Calculated properties

Ca2CoO3 [Immm, orthorhombic] / BEEF-vdW / net magnetization 0.22 μ_B/atom
Mg4SnSiO8 [F-43m, cubic] / rigid-ion Morse (force field) / V/N 10.8 Å³ per atom
MgZnO2 [P4/nmm], at 4 GPa / PBEsol / V/N 9.3 Å³ per atom
WMo5Al2 [P-4m2, tetragonal] / rev-vdW-DF2 / calculated energy gap 0.00 eV
Pb2O3 (lead sesquioxide) [P21/c, monoclinic], +3% strain along [100], no Poisson relaxation / DD-RSH-CAM / calculated minimum direct energy gap 2.558 eV
Ti4C2SnP [P-6m2, hexagonal] / PBEsol / DOS within ~0.2 eV of EF 0.331 states/eV per atom / Hill-averaged shear modulus GH 118.2 GPa / Hill-averaged Young's modulus 287.4 GPa / elastic constant C11 310.3 GPa / elastic constant C12 89.83 GPa / elastic constant C13 99.63 GPa
TiW3 [Immm, orthorhombic] / PBEsol / V/N 15.6 Å³ per atom
BaCa3O4 [Cmmm, orthorhombic] / PBEsol (remark: without LO-TO splitting) / ω_max(Γ) 489 cm^-1